Computed values

Fe3Ga (space group Immm), +2% uniaxial strain along [010], other dimensions held / PBEsol / D(E) averaged from about 0.2 eV below to about 0.2 eV above EF 0.737 states/eV per atom / average electron speed at the Fermi level 3.042 10⁵ m/s / DOS spin polarization near EF -24.50 % / maximum local spin moment 2.306 μB / strain energy 3.895 meV atom⁻¹ / uniaxial normal stress (compression negative) 5.495 GPa [lab value: unstrained Fe3Ga (Fm-3m): ordered moment 2.18 μB (for Fe, 298 K, site D)]